{"formula": "KTlSe3", "sg": "Cmc21", "case": "(110) surface, 12.0 Å film", "xc": "hybrid DFT (HSE06)", "computed band gap E_g [eV]": 1.6}
{"formula": "Ti6Al2C", "sg": "Fm-3m", "case": "(111) facet, film 9.4 angstroms in thickness", "xc": "PBEsol+DMFT", "computed band gap E_g [eV]": 0.0}
{"formula": "RbSnCl2I", "sg": "P-1", "case": "(110) surface, 4.6 Å film", "xc": "DFT (PBEsol)", "computed band gap E_g [eV]": 3.6}
{"formula": "RuCo2Ni2Al5", "sg": "Cm", "case": "(11-20) facet, film 6.1 angstroms in thickness", "xc": "hybrid DFT (HSE06)", "computed band gap E_g [eV]": 0.0}